Simulation summary

formula & symmetry & functional & calculated VBM–CBM gap [eV] \\
\hline
In$_2$Re$_3$Se$_6$ & C2/c, #15 & hybrid DFT (HSE06) & 1.30 \\
K$_3$Na$_2$AlO$_4$ & P1, #1 & hybrid DFT (HSE06) & 4.03 \\
hexagonal BaBr2 & P-62m & r2SCAN+rVV10 & 4.25 \\
Cs$_2$Ni$_4$As$_3$P & P4mm, #99 & DFT-PBE & 0.00 \\